{"formula": "near-interface Si dangling bond (two C and one O back-bonds) at SiO2/3C-SiC(001)", "case": "0.7 Å into the 3C-SiC from interface 1", "xc": "hybrid DFT (HSE06)", "remark": "one site in one model; this method failed its lab check", "vertical level above valence band of 3C-SiC (charge +1 to 0) [eV]": 2.31, "relaxation energy after the vertical transition (charge +1 to 0) [eV]": 0.86, "vertical level above valence band of 3C-SiC (charge 0 to +1) [eV]": 0.54, "relaxation energy after the vertical transition (charge 0 to +1) [eV]": 0.91, "mass-weighted displacement ΔQ between the charge states (+1/0) [amu^½ Å]": 2.0}